Calculated properties

- amorphous TeO2, O vacancy, mean over sites: HSE06 hybrid DFT (remark: this method failed its lab check; a learned potential made the glass) (-2/+2) transition level above the valence band 2.29 eV, (-2/+2) transition level below the conduction band 1.64 eV